Calculated properties

pristine Si(100) in the p(2×2) buckled-dimer reconstruction after an uptake of 5.1 Cl atoms nm⁻², recoil ejection of Cl from the surface, outermost Cl atom with 1 Cl-Si bond to the surface, 5.105 eV recoil along the outward surface normal, 1.18 nm² cell, 0 K, single trajectory by r²SCAN molecular dynamics -> atomic-sphere magnetic moment of the Cl at t = 10.13 fs 0.00 μ_B, atomic-sphere magnetic moment of the Cl at t = 22.49 fs 0.00 μ_B, atomic-sphere magnetic moment of the Cl at t = 37.92 fs 0.00 μ_B, atomic-sphere magnetic moment of the Cl at t = 58.24 fs 0.38 μ_B, atomic-sphere magnetic moment of the Cl at t = 82.09 fs 0.46 μ_B, atomic-sphere magnetic moment of the Cl at t = 113.89 fs 0.49 μ_B